First-principles data

## (1 1 0)-oriented L21 MgNi₂Sn surface, 8.7 Å thick layer
PBE results
mean NN distance: 2.603 angstrom
distance between the top and bottom atomic planes of the slab: 6.933 angstrom
minimum distance between any two atoms: 2.531 angstrom